Ta solute atom at the [001] symmetric tilt Σ5 (310) grain boundary in face-centred cubic Ir, solute concentration at the boundary of 1 atom/0.94 nm² | RPBE (remark: only its sign in r2SCAN was checked against measurements) | Rice-Wang ΔW_sep per solute, most favorable free-surface site on either side of the fracture (< 0 embrittling): 0.03 eV